Calculated properties

r²SCAN run on a-GaZnO (Ga:Zn = 1:1), Zn atom (bonded to 5 O at 1.98 to 2.18 Å), pristine, quenched model 6 (remark: such values missed their lab check; a learned potential made the glass; the sign means little, as η is near 1) finished: ⁶⁷Zn quadrupolar coupling constant C_Q = -19.8 MHz, ηQ = 0.90
LAK on r²SCAN geometries run on amorphous 2:1:3 indium-gallium-zinc oxide, Zn atom (bonded to 4 O; to 5 O without the defect; 3.30 Å from the defect) at an O vacancy (charge 0; the missing O was bonded to 1 In and 2 Zn; nearest metals Zn at 1.2 Å, In at 1.8 Å, Zn at 2.5 Å, Zn at 3.3 Å and Zn at 3.3 Å) (remark: such values missed their lab check; a learned potential made the glass) finished: ⁶⁷Zn quadrupolar coupling constant C_Q = 15.0 MHz
r²SCAN run on amorphous In-Ga-Zn oxide (In:Ga:Zn = 1:3:6), Zn atom (bonded to 4 O at 1.90 to 2.01 Å), defect-free, quenched sample 6 (remark: such values missed their lab check; a learned potential made the glass) finished: ⁶⁷Zn quadrupolar coupling constant C_Q = 19.4 MHz, ηQ = 0.24
LAK on r²SCAN geometries run on a-GaZnO (Ga:Zn = 1:5), Zn atom (bonded to 5 O; 2.60 Å from the defect) at interstitial H (charge +1; as a hydroxyl; nearest metals Zn at 2.4 Å, Zn at 2.5 Å, Zn at 2.6 Å, Zn at 2.8 Å and Zn at 2.8 Å) (remark: such values missed their lab check; a learned potential made the glass) finished: ⁶⁷Zn quadrupolar coupling constant C_Q = 16.2 MHz
LAK on r²SCAN geometries run on a-GaZnO (Ga:Zn = 1:2), Zn atom (bonded to 4 O; 3.58 Å from the defect) at an O vacancy (charge +2; the missing O was bonded to 1 Ga and 3 Zn; nearest metals Zn at 2.3 Å, Zn at 2.8 Å, Zn at 3.3 Å, Zn at 3.3 Å and Zn at 3.6 Å) (remark: such values missed their lab check; a learned potential made the glass; includes a lasting rearrangement of the glass) finished: ⁶⁷Zn quadrupolar coupling constant C_Q = 37.3 MHz
HSE06 on r²SCAN geometries run on amorphous In-Zn oxide (In:Zn = 1:5), Zn atom (bonded to 4 O; 3.69 Å from the defect) at interstitial H (charge -1; as a hydroxyl; nearest metals Zn at 2.4 Å, Zn at 2.4 Å, Zn at 2.6 Å, Zn at 2.8 Å and In at 2.9 Å) (remark: such values missed their lab check; a learned potential made the glass; it may ionize in a larger cell; metals trap two of the electrons, and in HSE06 such forms are almost never as stable as charge +1; the sign means little, as η is near 1) finished: ⁶⁷Zn quadrupolar coupling constant C_Q = -18.7 MHz